First-principles data

Co2 Mo1 Ta4 W1 (P4/mmm) (superlattice with a 1 + 1 repeat) was studied in revPBE (remark: doubtful: it includes the strain energy of another functional's geometry), where its formation energy equals -0.11 eV per atom.